formula; space group; system; theory; remark; result
wurtzite zinc monoxide; P6_3mc; nickel interstitial (Ni_{i}), q = +2, S = 2/2, without phonon–carrier scattering, n_def = 1×10²⁰ cm⁻³; PBEsol (partly with r²SCAN force constants) + T-matrix and Boltzmann transport; "the same calculation in r2SCAN missed its lab check on dopants that give free carriers; the defect's scattering is probably a little low; leaves out scattering by the defect's spin or reorientation; the longest shear waves are probably too slow"; "average phonon-defect scattering rate at 0.5 THz 0.040 ns⁻¹; average phonon-defect scattering rate at 1 THz 0.72 ns⁻¹"
β-trisilicon tetranitride; -; rhodium substitutional on silicon (RhSi), defect charge +1, concentration 1e20 cm⁻³, carrier-phonon scattering not included; HSE06 (partly with r²SCAN force constants) + T-matrix and Boltzmann transport; "the same calculation in r2SCAN missed its lab check on dopants that give free carriers; the defect's scattering is probably a little low; this method makes the pure crystal's conductivity far too high"; "average phonon-defect scattering rate at 2 THz 4.9 ns⁻¹; average phonon-defect scattering rate at 3 THz 220 ns⁻¹; average phonon-defect scattering rate at 4 THz 280 ns⁻¹; average phonon-defect scattering rate at 6 THz 160 ns⁻¹; average phonon-defect scattering rate at 8 THz 160 ns⁻¹; average phonon-defect scattering rate at 12 THz 140 ns⁻¹"
cubic boron monoarsenide; -; hafnium substitutional on boron (HfB), q = -1, Hf relaxed into a vacancy–Hf_i-like complex, phonon–electron scattering omitted, n_def = 1 × 10^20 cm^-3; HSE06 (partly with r²SCAN force constants) + T-matrix and Boltzmann transport; "the same calculation in r2SCAN missed its lab check on dopants that give free carriers; rough, as its electronic state depends on the k-points; rough, as a distortion around the defect is nearly unstable"; "average phonon-defect scattering rate at 1.5 THz 130 ns⁻¹; average phonon-defect scattering rate at 2 THz 97 ns⁻¹; average phonon-defect scattering rate at 3 THz 210 ns⁻¹; average phonon-defect scattering rate at 4 THz 250 ns⁻¹; average phonon-defect scattering rate at 6 THz 170 ns⁻¹; average phonon-defect scattering rate at 8 THz 160 ns⁻¹"
bixbyite diindium trioxide; Ia-3; arsenic substitutional on oxygen (AsO), q = +3, As relaxed into a vacancy–As_i-like complex, phonon–electron scattering omitted, n_def = 1 × 10^20 cm^-3; HSE06 (partly with r²SCAN force constants) + T-matrix and Boltzmann transport; "the same calculation in r2SCAN missed its lab check on dopants that give free carriers; the defect's scattering is probably a little low"; "average phonon-defect scattering rate at 0.5 THz 0.34 ns⁻¹; average phonon-defect scattering rate at 1 THz 7.7 ns⁻¹; average phonon-defect scattering rate at 1.5 THz 110 ns⁻¹; average phonon-defect scattering rate at 2 THz 200 ns⁻¹; average phonon-defect scattering rate at 3 THz 190 ns⁻¹; average phonon-defect scattering rate at 4 THz 180 ns⁻¹"